First-principles data

crystal & system & functional & remark & mean travel of the anions relative to the cations [Å] & effective charge of an anion over its travel [e] \\
\hline
polar orthorhombic (Pca21) HfO2 with La on 6.25% of the cation sites, Ce on 3.12% of the cation sites and compensating vacancies on 1.56% of the O sites & stress-free, one quasi-random Hf29La2CeO63 cell, uniform polarization reversal through the tetragonal structure & r2SCAN+rVV10 & the tetragonal structure is distorted & 0.516 & -1.94 \\
polar o-HfO$_{2}$ with 3.12% of the cations replaced by Sr and 1.56% of the O sites left vacant as compensation & (001) film at +1% biaxial strain, one quasi-random Hf31SrO63 cell, uniform polarization reversal with the polar and spacer layers swapping roles & r2SCAN+rVV10 & - & 0.520 & -1.91 \\
noncentrosymmetric orthorhombic Pca2₁ polymorph of HfO$_{2}$ & (101) film at -3% biaxial strain, uniform polarization reversal with the polar and spacer layers swapping roles & r2SCAN+rVV10 & - & 0.606 & -1.97 \\
Si-doped polar orthorhombic Hf$_{0.5}$Zr$_{0.5}$O$_{2}$ (Pca2₁) with Si on 6.25% of cation sites & (001) film at -3% biaxial strain, one quasi-random Hf15Zr15Si2O64 cell, uniform polarization reversal through the tetragonal structure & r2SCAN+rVV10 & - & 0.569 & -2.02 \\
polar o-Hf$_{0.5}$Zr$_{0.5}$O$_{2}$ with 3.12% of the cations replaced by Mg and 1.56% of the O sites left vacant as compensation & (001) film at -1% biaxial strain, one quasi-random Zr16Hf15MgO63 cell, uniform polarization reversal with the polar and spacer layers swapping roles & r2SCAN+rVV10 & - & 0.561 & -2.00 \\
GaN (wurtzite), Ge content 18.8% of cation sites, compensating cation vacancies 6.25% of cation sites & stress-free, one quasi-random Ga36Ge9N48 cell, uniform polarization reversal through the layered hexagonal structure & r2SCAN+rVV10 & - & 1.272 & -2.98 \\
polar orthorhombic (Pca21) Hf0.5Zr0.5O2 with Ti on 6.25% of the cation sites & (111) film at +3% biaxial strain, one quasi-random Hf15Zr15Ti2O64 cell, uniform polarization reversal through the tetragonal structure & r2SCAN+rVV10 & - & 0.441 & -1.93 \\
polar orthorhombic (Pca21) Hf0.5Zr0.5O2 & (111) film at +2% biaxial strain, one quasi-random Hf16Zr16O64 cell, uniform polarization reversal with the polar and spacer layers swapping roles & r2SCAN+rVV10 & - & 0.532 & -1.95 \\
AlN (wurtzite), Ca content 12.5% and Ge content 12.5% of cation sites & stress-free, one quasi-random Al36Ca6Ge6N48 cell, uniform polarization reversal through the layered hexagonal structure & r2SCAN+rVV10 & - & 1.195 & -3.00 \\
GaN (wurtzite), Mg content 8.33% and Zr content 8.33% of cation sites & stress-free, one quasi-random Ga40Mg4Zr4N48 cell, uniform polarization reversal through the layered hexagonal structure & r2SCAN+rVV10 & - & 1.235 & -2.99 \\
Pca2₁ HfO$_{2}$ with La on 12.5% and Nb on 12.5% of the cation sites & stress-free, one quasi-random Hf24La4Nb4O64 cell, uniform polarization reversal through the tetragonal structure & r2SCAN+rVV10 & - & 0.551 & -1.97 \\
wurtzite Al$_{0.67}$Sc$_{0.33}$N doped with 8.33% La on the cation sites & stress-free, one quasi-random Al28Sc16La4N48 cell, uniform polarization reversal through the layered hexagonal structure & r2SCAN+rVV10 & - & 1.064 & -2.99 \\
polar o-Hf$_{0.5}$Zr$_{0.5}$O$_{2}$ with 6.25% of the cations replaced by Sc and 1.56% of the O sites left vacant as compensation & (111) film at -3% biaxial strain, one quasi-random Hf15Zr15Sc2O63 cell, uniform polarization reversal with the polar and spacer layers swapping roles & r2SCAN+rVV10 & - & 0.584 & -1.97 \\
polar o-Hf$_{0.5}$Zr$_{0.5}$O$_{2}$ with 6.25% of the cations replaced by Y and 1.56% of the O sites left vacant as compensation & (111) film at -3% biaxial strain, one quasi-random Hf15Zr15Y2O63 cell, uniform polarization reversal with oxygen crossing the cation planes, through Pbcm & r2SCAN+rVV10 & - & 0.675 & -2.02 \\
Ti-doped polar orthorhombic HfO$_{2}$ (Pca2₁) with Ti on 6.25% of cation sites & (111) film at +3% biaxial strain, one quasi-random Hf30Ti2O64 cell, uniform polarization reversal with the polar and spacer layers swapping roles & r2SCAN+rVV10 & - & 0.434 & -1.90 \\
Ge-doped polar orthorhombic Hf$_{0.5}$Zr$_{0.5}$O$_{2}$ (Pca2₁) with Ge on 9.38% of cation sites & stress-free, one quasi-random Zr15Hf14Ge3O64 cell, uniform polarization reversal with oxygen crossing the cation planes, through Pbcm & r2SCAN+rVV10 & - & 0.844 & -2.04 \\
GaN (wurtzite), Ca content 8.33% and Zr content 8.33% of cation sites & stress-free, one quasi-random Ga40Ca4Zr4N48 cell, uniform polarization reversal through the layered hexagonal structure & r2SCAN+rVV10 & - & 1.234 & -3.00 \\
polar o-ZrO$_{2}$ with 6.25% of the cations replaced by Y and 1.56% of the O sites left vacant as compensation & (111) film at -1% biaxial strain, one quasi-random Zr30Y2O63 cell, uniform polarization reversal with the polar and spacer layers swapping roles & r2SCAN+rVV10 & - & 0.542 & -1.98 \\
polar o-HfO$_{2}$ with 3.12% of the cations replaced by Ca and 1.56% of the O sites left vacant as compensation & (001) film at -3% biaxial strain, one quasi-random Hf31CaO63 cell, uniform polarization reversal with the polar and spacer layers swapping roles & r2SCAN+rVV10 & - & 0.580 & -2.06 \\
polar orthorhombic (Pca21) HfO2 with Al on 12.5% of the cation sites and compensating vacancies on 3.12% of the O sites, with the dopants filling adjacent cation planes in turn, normal to the polar phase's b axis & stress-free, Hf28Al4O62 cell, uniform polarization reversal with the polar and spacer layers swapping roles & r2SCAN+rVV10 & includes an atom's hop to another site & 0.558 & -1.97 \\
polar o-Hf$_{0.5}$Zr$_{0.5}$O$_{2}$ with 6.25% of the cations replaced by Al and 1.56% of the O sites left vacant as compensation & (111) film at +1% biaxial strain, one quasi-random Hf15Zr15Al2O63 cell, uniform polarization reversal with the polar and spacer layers swapping roles & r2SCAN+rVV10 & - & 0.443 & -1.95 \\
polar o-ZrO$_{2}$ with 6.25% of the cations replaced by Al and 1.56% of the O sites left vacant as compensation & (001) film at -1% biaxial strain, one quasi-random Zr30Al2O63 cell, uniform polarization reversal through the tetragonal structure & r2SCAN+rVV10 & - & 0.474 & -2.02 \\
polar Pca2₁ ZrO$_{2}$ with cation-site Sc and anion-site F fractions of 6.25% and 3.12% respectively & stress-free, one quasi-random Zr30Sc2O62F2 cell, uniform polarization reversal with the polar and spacer layers swapping roles & r2SCAN+rVV10 & - & 0.564 & -1.93 \\
polar Pca2₁ HfO$_{2}$ with cation-site Ta and anion-site N fractions of 3.12% and 1.56% respectively & stress-free, one quasi-random Hf31TaO63N cell, uniform polarization reversal with the polar and spacer layers swapping roles & r2SCAN+rVV10 & - & 0.573 & -1.96 \\
wurtzite AlN with In on 8.33% of the cation sites & (0001) film at 0% biaxial strain, one quasi-random Al44In4N48 cell, uniform polarization reversal through the layered hexagonal structure & r2SCAN+rVV10 & - & 1.196 & -2.97 \\
polar o-phase of ZrO$_{2}$ (space group Pca2_1) doped with Ta at 12.5% of cation sites and charge-balanced by vacancies on 3.12% of cation sites & stress-free, one quasi-random Zr27Ta4O64 cell, uniform polarization reversal through the tetragonal structure & r2SCAN+rVV10 & - & 0.588 & -1.96 \\
Sn-doped polar orthorhombic ZrO$_{2}$ (Pca2₁) with Sn on 3.12% of cation sites & stress-free, one quasi-random Zr31SnO64 cell, uniform polarization reversal with the polar and spacer layers swapping roles & r2SCAN+rVV10 & - & 0.568 & -1.96 \\
wurtzite Al$_{0.75}$Sc$_{0.25}$N doped with 8.33% In on the cation sites & stress-free, one quasi-random Al32Sc12In4N48 cell, uniform polarization reversal through the layered hexagonal structure & r2SCAN+rVV10 & - & 1.132 & -2.99 \\
polar o-ZrO$_{2}$ with 6.25% of the cations replaced by Lu and 1.56% of the O sites left vacant as compensation & stress-free, one quasi-random Zr30Lu2O63 cell, uniform polarization reversal with the polar and spacer layers swapping roles & r2SCAN+rVV10 & - & 0.532 & -1.97 \\
polar orthorhombic (Pca21) ZrO2 & stress-free, uniform polarization reversal with oxygen crossing the cation planes, through Pbcm & r2SCAN+rVV10 & - & 0.695 & -2.02 \\
Hf$_{0.75}$Zr$_{0.25}$O$_{2}$ in the polar orthorhombic phase (space group Pca2_1, No. 29) with uncompensated V_O on 1.56% of O sites & stress-free, one quasi-random Hf24Zr8O63 cell, uniform polarization reversal with the polar and spacer layers swapping roles & r2SCAN+rVV10 & - & 0.577 & -1.98 \\